Simulation summary

Crystal	Symmetry	System	Functional	Remark	Formation energy from the elements [eV/atom]
Pb$_{2}$MgCaBa$_{2}$	No. 26	1/1 superlattice	PET-OMAD-S (machine-learned potential)	-	-0.55
YCu2Ni2In	P-4m2	2 + 2 superlattice	DFT-PBEsol	-	-0.34
AlNiCoZrY	No. 25	1/1 superlattice	DFT-r2SCAN	-	-0.40
Ta$_{2}$Ti$_{2}$C$_{3}$	No. 12	-	DFT-PBEsol	-	-0.82
PtMnFe$_{2}$	No. 187	-	DFT-PBEsol	-	0.16
CrNi3	P4/mmm	-	RPA@r²SCAN	-	0.05
SnCo$_{2}$Mn$_{4}$Si	No. 115	1/1 superlattice	DFT-r2SCAN	doubtful: it includes the strain energy of another functional's geometry	0.02
HfTiSeTe3	Pm	-	DFT (LDA)	doubtful: it includes the strain energy of another functional's geometry	-0.87
Pt2Mo-type MoNi2	Immm	-	DFT-PBEsol	-	-0.11
Sc$_{2}$C	No. 164	-	SOGGA	-	-0.43
InPdNiCoSb	No. 26	2/2 superlattice	DFT-PBEsol	-	-0.18
SnNiLaN	No. 129	-	r²SCAN+rVV10	-	-0.80